Simulation summary

When ZrSeS [P3m1, trigonal] is calculated with r2SCAN+D4, the calculated bandgap energy is 0.96 eV. When ZrSeS (P-3m1) is measured, the band gap is 1.46 eV (single crystal, n-type, approximate).
We ran r2SCANh on PbMgO3 [R-3] and found that its calculated bandgap energy is 2.36 eV.
We ran DFT-HSE06 on Au3Se2Br [Cmcm, orthorhombic] and found that its calculated bandgap energy is 0.97 eV.
When CaBe2Sb2 [P-3m1] is calculated with r2SCAN+rVV10, the calculated bandgap energy is 0.48 eV.